Computed values

Calculations on an O atom (neighbours Ga at 1.84 Å (which has 4 O), Ga at 1.92 Å (4 O), In at 2.24 Å (5 O), In at 2.46 Å (6 O); 3.13 Å from the defect) at an O vacancy (charge +2; the missing O was bonded to 1 In, 1 Ga and 1 Zn; nearest metals Zn at 1.7 Å, In at 2.1 Å, Ga at 2.9 Å, Zn at 3.2 Å and Zn at 3.5 Å) in InGaZnO₄ quenched into the amorphous state at 270 K ps⁻¹ (1 eV broadening, energy scale calibrated to ZnO's measured peak) with LAK with a full core hole on r2SCAN geometries (remark: such values missed their lab check; a learned potential made the glass; includes a lasting rearrangement of the glass) yield an O K-edge absorption threshold (taken at a cross-section of 0.25 Mb) of 532.29 eV, an intensity-weighted mean energy of the O K-edge absorption (528–548 eV) of 538.64 eV, an O K-edge XAS peak position (1st of 4 peaks) of 534.5 eV, an energy of the 2nd of 4 maxima in the oxygen K-edge X-ray absorption spectrum of 537.1 eV, an energy of the 3rd of 4 peaks in the O K-edge XAS spectrum of 540.6 eV and an O K-edge XAS peak position (4th of 4 peaks) of 545.2 eV.